{"compound": "junction between AlₓGa₁₋ₓAs (x = 0.375) and InₓAl₁₋ₓAs (x = 0.375), coherently strained to (001)-oriented In₀.₂Ga₀.₈As", "method": "HSE06 + SOC", "conduction band step from Al₀.₃₇₅Ga₀.₆₂₅As to In₀.₃₇₅Al₀.₆₂₅As [eV]": 0.0526, "valence band step from In₀.₃₇₅Al₀.₆₂₅As to Al₀.₃₇₅Ga₀.₆₂₅As [eV]": 0.110, "calculated bandgap of Al₀.₃₇₅Ga₀.₆₂₅As [eV]": 1.60, "calculated bandgap of In₀.₃₇₅Al₀.₆₂₅As [eV]": 1.77}
{"compound": "AlAs0.875P0.125/GaAs on GaAs(110)", "method": "HSE06 + SOC", "conduction band step from AlAs₀.₈₇₅P₀.₁₂₅ to GaAs [eV]": -0.0511, "valence band step from GaAs to AlAs₀.₈₇₅P₀.₁₂₅ [eV]": -0.631, "calculated bandgap of AlAs₀.₈₇₅P₀.₁₂₅ [eV]": 1.99, "calculated bandgap of GaAs [eV]": 1.30}
{"compound": "junction between β-(AlₓGa₁₋ₓ)₂O₃ (x = 0.125) and β-AlInₓGa₁₋ₓO₃ (x = 0.5), coherently strained to (010)-oriented β-Al₁.₂₅In₀.₅Ga₀.₂₅O₃", "method": "a dielectric-dependent hybrid + SOC", "conduction band step from β-Al₀.₂₅Ga₁.₇₅O₃ to β-AlIn₀.₅Ga₀.₅O₃ [eV]": -0.165, "calculated bandgap of β-Al₀.₂₅Ga₁.₇₅O₃ [eV]": 5.20, "calculated bandgap of β-AlIn₀.₅Ga₀.₅O₃ [eV]": 5.16}
{"compound": "junction between AlₓGa₁₋ₓAs (x = 0.0625) and AlₓGa₁₋ₓAs (x = 0.1875), coherently strained to (001)-oriented GaAs", "method": "HSE06 + SOC", "conduction band step from Al₀.₀₆₂₅Ga₀.₉₃₇₅As to Al₀.₁₈₇₅Ga₀.₈₁₂₅As [eV]": 0.0870, "valence band step from Al₀.₁₈₇₅Ga₀.₈₁₂₅As to Al₀.₀₆₂₅Ga₀.₉₃₇₅As [eV]": 0.0735, "calculated bandgap of Al₀.₀₆₂₅Ga₀.₉₃₇₅As [eV]": 1.37, "calculated bandgap of Al₀.₁₈₇₅Ga₀.₈₁₂₅As [eV]": 1.53}